pristine wurtzite ZnO(10-10), N atom (in C4H13N2Si; bonded to 2 C and Si, and to Zn of the surface) of the adsorbed product of the step SiH(NMe2)3 → SiH(NMe2)2* + NMe2*, areal coverage of 0.75 per square nanometer by r2SCAN ΔSCF on r2SCAN+rVV10 geometries (remark: not checked against measurements; the product may have lower forms) => N 1s binding energy shift with respect to N bound to 2 C and one Si in gaseous tris(dimethylamino)silane 1.28 eV, initial-state contribution to the N 1s core-level shift relative to N bonded to 2 C and Si in gas-phase SiH(NMe2)3 2.66 eV, ΔBE_FS(N 1s) vs. N bonded to 2 C and Si in gas-phase HSi(NMe2)3 -1.38 eV
hydroxylated monoclinic ZrO2(-111), with 4.5 bridging OH per nm², N atom (bonded to 2 C and Hf) of intact adsorbed HfCp(NMe2)3, coverage 0.75 per nm² by PBEsol ΔSCF on r2SCAN+rVV10 geometries (remark: not checked against measurements; partly dissociated, with a bond stretched by over 18%; at best metastable, as a reacted form is lower; a bond of the surface opens) => N 1s CLS referenced to N bonded to 2 C and Hf in free CpHf(NMe2)3, average of 3 like atoms -1.01 eV
pristine nickel (111) substrate, N atom (in H3N2; bonded to 2 H and N, and to Ni of the surface) of the adsorbed product of the step N2H4 → NHNH2* + H* (N2H4 dissociates at a bond to H), areal coverage of 1.20 per square nanometer by PBEsol ΔSCF on r2SCAN+rVV10 geometries (remark: not checked against measurements; the product may have lower forms) => N 1s CLS (reference: N bonded to 2 H and N in N2H4 gas, adsorbate-free surface WF added) -0.33 eV
α-quartz SiO2(0001) with 9.7 geminal silanols per nm², N atom (in C11H25HfN3; bonded to 2 C and Hf) of reacted HfCp(NMe2)3 (turned into C11H25HfN3 (with H2 from the slab, on O)), coverage 0.70 per nm² by r2SCAN ΔSCF on r2SCAN+rVV10 geometries (remark: not checked against measurements; other products may be lower) => N 1s CLS referenced to N bonded to 2 C and Hf in free CpHf(NMe2)3, average of 3 like atoms 1.08 eV, initial-state term of the N 1s BE shift, ref. N bonded to 2 C and Hf in gaseous HfCp(NMe2)3 (average of 3 such atoms) 1.72 eV, final-state contribution to the N 1s core-level shift vs. N bonded to 2 C and Hf in gas-phase HfCp(NMe2)3, averaged over 3 such atoms -0.64 eV
TiN(001)/amorphous HfO2/TiN(001), N atom (bonded to 6 Ti at 2.08 to 2.11 Å; 3.0 Å from the defect's centre; 2.1 Å into the electrode from the electrode's other outer plane) at O on N's site (4.2 Å into the electrode from the electrode's outer plane) in a stack by r2SCAN ΔSCF (remark: atoms' shifts narrowly missed their lab check; one small model of the interface; the stack has a lower, rebuilt form) => N 1s core-level shift (CLS) referenced to the same atom in the defect-free cell 0.08 eV
a-Si3N4 with 4.3 NH2/nm² and 4.3 NH/nm², N atom (in a molecule with no bond to the surface; bonded to 2 H and C; accepting an H bond from N, donating 2 H bonds to N) of intact adsorbed aniline, areal coverage of 0.86 per square nanometer by HSE06 ΔSCF on r2SCAN+rVV10 geometries (remark: not checked against measurements; one small patch, and a learned potential made the glass; the surface is metastable, as it has a lower form) => N 1s core-level shift with respect to N bound to 2 H and C in gaseous aniline -2.43 eV
SiO2/GaN(1-100), N atom (bonded to 1 Si at 1.76 Å and 3 Ga at 1.93 to 2.00 Å; 2.0 Å from the defect's centre; 0.9 Å into the GaN from the interface) at a Ga dangling bond (backed by three N) (charge 0; spin moment 1 μB; 0.7 Å into the GaN from the interface) in a stack by HSE06 ΔSCF (remark: atoms' shifts narrowly missed their lab check; one small model of the interface; the mean of any spin-split line) => N 1s BE shift (reference: mean line position inside defect-free GaN) -0.06 eV
Si3N4 on the polar planes of GaN, N atom (bonded to 4 Si at 1.86 to 1.95 Å; 3.2 Å from the defect's centre; 3.8 Å into the amorphous Si3N4 from the interface at the Ga face (0001) of GaN) at an N vacancy (charge +1; 5.3 Å into the amorphous Si3N4 from the interface at the N face (000-1) of GaN) in a stack by PBEsol ΔSCF on HSE06 geometries (remark: atoms' shifts narrowly missed their lab check; one small model of the interface; includes a wider rearrangement of the stack; atoms move off their sites; a bond of the stack has broken) => N 1s core-level shift (CLS) referenced to the same atom in the defect-free cell 1.58 eV, N 1s core-level shift in the initial-state approximation, with respect to the same atom in the absence of the defect 1.83 eV, final-state (screening) contribution to the N 1s binding energy shift relative to the same atom in the defect-free structure -0.25 eV
bare Ta(110), N atom (bonded to 2 C, and to 2 Ta of the surface) of intact adsorbed pyridine, coverage 0.81 per nm² by r2SCAN ΔSCF on r2SCAN+rVV10 geometries (remark: not checked against measurements) => core-level N 1s binding-energy shift (relative to N bonded to 2 C in gaseous pyridine, after adding the adsorbate-free surface's work function) -1.09 eV, initial-state part of the N 1s shift (relative to N bonded to 2 C in gaseous pyridine, after adding the adsorbate-free surface's work function) 2.14 eV, final-state (screening) part of the N 1s shift (relative to N bonded to 2 C in gaseous pyridine, after adding the adsorbate-free surface's work function) -3.23 eV
h-boron nitride, pair made of a nitrogen vacancy and beryllium replacing boron (VN–BeB), at the measured lattice, charge 0, atom: N with 2 B at 1.40 to 1.42 Å and 1 Be at 1.56 Å, 1.6 Å from the defect by r2SCAN ΔSCF (remark: such values missed their lab check) => N 1s binding energy shift with respect to the pristine bulk -1.38 eV, initial-state contribution to the N 1s core-level shift relative to the perfect crystal -1.31 eV, final-state relaxation contribution to the N 1s BE shift from the perfect-lattice value -0.07 eV
bare Rh(111), N atom (in C8H24N4Ta; bonded to 2 C and Ta, and to Rh of the surface; one of 2 alike) of reacted Ta(NMe2)5 (split into C8H24N4Ta (on Rh) and C2H6N (on Rh)), coverage 1.01 per nm² by PBEsol ΔSCF on r2SCAN+rVV10 geometries (remark: not checked against measurements; other products may be lower) => core-level N 1s binding-energy shift (relative to N bonded to 2 C and Ta in gaseous Ta(NMe2)5, a mean over 5 such atoms, after adding the adsorbate-free surface's work function) 0.79 eV
Ir(111) with a quarter monolayer of O adsorbed at fcc hollows in a (2×2) pattern, N atom (in C10H28N5Ta; bonded to H, 2 C and Ta) of reacted Ta(NMe2)5 (split into C10H28N5Ta (on Ir and O) and 2 × H (on Ir)), areal coverage of 0.98 per square nanometer by r2SCAN ΔSCF on r2SCAN+rVV10 geometries (remark: not checked against measurements; other products may be lower) => core-level N 1s binding-energy shift (relative to N bonded to 2 C and Ta in gaseous Ta(NMe2)5, a mean over 5 such atoms, after adding the adsorbate-free surface's work function) 2.21 eV, initial-state part of the N 1s shift (relative to N bonded to 2 C and Ta in gaseous Ta(NMe2)5, a mean over 5 such atoms, after adding the adsorbate-free surface's work function) 3.15 eV, final-state (screening) part of the N 1s shift (relative to N bonded to 2 C and Ta in gaseous Ta(NMe2)5, a mean over 5 such atoms, after adding the adsorbate-free surface's work function) -0.94 eV
Mo(110)-(2×1)-O (θ = 1/2, 3-fold hollow sites), N atom (bonded to 2 C and Hf) of intact adsorbed HfCp(NMe2)3, areal coverage of 0.89 per square nanometer by RPBE ΔSCF on r2SCAN+rVV10 geometries (remark: not checked against measurements; at best metastable, as a reacted form is lower; the hole is probably overscreened in this small cell) => core-level N 1s binding-energy shift (relative to N bonded to 2 C and Hf in gaseous HfCp(NMe2)3, a mean over 3 such atoms, after adding the adsorbate-free surface's work function) -0.05 eV
pristine copper (100) substrate, N atom (in NH2; bonded to 2 H, and to 2 Cu of the surface) of the adsorbed product of the step NH3 → NH2* + H* (NH3 dissociates at a bond to H), areal coverage of 0.99 per square nanometer by PBEsol ΔSCF on r2SCAN+rVV10 geometries (remark: not checked against measurements; the product may have lower forms) => N 1s BE shift from N with 3 bonded H neighbors in NH3 vapor (WF of the adsorbate-free surface added) -3.17 eV
bare amorphous Al2O3, N atom (bonded to 2 C and Si, and to Al of the surface) of intact adsorbed SiMe3(NMe2), coverage 0.90 per nm² by PBEsol ΔSCF on r2SCAN+rVV10 geometries (remark: not checked against measurements; one small patch, and a learned potential made the glass; at best metastable, as a reacted form is lower) => N 1s core-level shift relative to N bonded to 2 C and one Si in gas-phase SiMe3(NMe2) 1.71 eV
non-crystalline InGaZnO4 carrying 6.9 OH per nm² of surface, N atom (in C12H29N3Ta; bonded to C and Ta) of the adsorbed product of the step O-H* + Ta(NtBu)(NEt2)3 → O-Ta(NtBu)(NEt2)2* + HNEt2, areal coverage of 0.86 per square nanometer by HSE06 ΔSCF on r2SCAN+rVV10 geometries (remark: not checked against measurements; one small patch, and a learned potential made the glass; the surface is metastable, as it has a lower form; the product may have lower forms) => core-level N 1s binding-energy shift (relative to N bonded to C and Ta in gaseous Ta(NtBu)(NEt2)3) -0.47 eV
Al2O3 on GaN(0001), N atom (bonded to 3 Ga at 1.84 to 1.85 Å; 2.2 Å from the defect's centre; 3.5 Å into the GaN from the interface at the N face (000-1) of GaN) at a Ga vacancy (charge -3; 4.2 Å into the GaN from the interface at the N face (000-1) of GaN) in a stack by HSE06 ΔSCF (remark: atoms' shifts narrowly missed their lab check; one small model of the interface; the glass has partly ordered) => N 1s core-level shift (CLS) referenced to the same atom in the defect-free cell -2.58 eV
Si(100)-(2×1), with one OH and one H on each dimer, and every OH on the same side of the row, N atom (in a molecule with no bond to the surface; bonded to 2 N; accepting an H bond from O) of intact adsorbed benzotriazole, coverage 0.85 per nm² by r2SCAN ΔSCF on r2SCAN+rVV10 geometries (remark: not checked against measurements; the surface is metastable, as it has a lower form; less sure, as electrons probably drifted into a level that the hole pulls down) => core-level N 1s binding-energy shift (relative to N bonded to 2 N in gaseous benzotriazole) -0.31 eV, final-state (screening) part of the N 1s shift (relative to N bonded to 2 N in gaseous benzotriazole) -1.37 eV
pristine aluminum (111) substrate, N atom (in NH2; bonded to 2 H, and to 2 Al of the surface; one of 2 alike) of the adsorbed product of the step N2H4 → NH2* + NH2* (N2H4 dissociates at its N-N bond), areal coverage of 0.91 per square nanometer by PBEsol ΔSCF on r2SCAN+rVV10 geometries (remark: not checked against measurements; the product may have lower forms) => N 1s CLS (reference: N bonded to 2 H and N in N2H4 gas, adsorbate-free surface WF added) -3.01 eV
hydroxyl-terminated bixbyite In2O3(111) with 3.4 bridging OH groups per square nanometer, N atom (in C12H33HfN4; bonded to 2 C and Hf; N-C 1.47 Å, N-Hf 2.11 Å) of reacted Hf(NEtMe)4 (turned into C12H33HfN4 (with H from the slab, on O)), areal coverage of 0.56 per square nanometer by HSE06 ΔSCF on r2SCAN+rVV10 geometries (remark: not checked against measurements; other products may be lower) => N 1s BE shift with respect to N attached to 2 C and one Hf in gas-phase tetrakis(ethylmethylamino)hafnium -0.17 eV
GaN (gallium nitride), pair made of tin replacing gallium and beryllium replacing gallium (SnGa–BeGa), charge 0, atom: N with 1 Be at 1.86 Å, 2 Ga at 1.95 Å and 1 Sn at 2.03 Å, 1.9 Å from the defect by PBEsol ΔSCF on r2SCAN geometries (remark: such values missed their lab check) => N 1s binding energy shift with respect to the pristine bulk -0.04 eV
molybdenite (molybdenum disulfide) [No. 194], pair made of nitrogen replacing sulfur and chlorine replacing sulfur (NS–ClS), 2H polytype, at the measured lattice, charge 0, atom: N with 3 Mo at 1.99 to 2.00 Å, part of the defect by HSE06 ΔSCF on r2SCAN geometries (remark: such values missed their lab check) => ΔEB(N 1s) relative to N_S (q = -1) 0.64 eV
pristine cobalt (0001) substrate, N atom (bonded to 2 C) of intact adsorbed 1,2,4-triazole, areal coverage of 1.19 per square nanometer by r2SCAN ΔSCF on r2SCAN+rVV10 geometries (remark: not checked against measurements; a charge-transfer final state, so the main line may lie higher) => core-level N 1s binding-energy shift (relative to N bonded to 2 C in gaseous triazole, after adding the adsorbate-free surface's work function) -0.85 eV, final-state (screening) part of the N 1s shift (relative to N bonded to 2 C in gaseous triazole, after adding the adsorbate-free surface's work function) -2.31 eV
p(2×2) asymmetric-dimer reconstruction of clean Ge(100), N atom (bonded to 2 C and Ti; one of 2 alike) of intact adsorbed Ti(NMe2)4, areal coverage of 0.78 per square nanometer by HSE06 ΔSCF on r2SCAN+rVV10 geometries (remark: not checked against measurements; less sure, as electrons probably drifted into a level that the hole pulls down) => N 1s core-level shift with respect to N bound to 2 C and Ti in gaseous Ti(NMe2)4 0.09 eV